Crystal	Case	Functional	Remark	Quadrupole coupling eQVzz/h of ⁶⁷Zn [MHz]
B4 zinc oxide	complex formed by a Li atom occupying a Zn lattice site and an Ag atom occupying a Zn lattice site, charge 0, spin 1, about Cs symmetry, nucleus: Zn with 4 O at 1.92 to 2.01 Å, 3.34 Å from the atom with the most spin, mean of 2 alike	DD-PBE0 on HSE06 geometries	the sign means little, as η is near 1	-13.2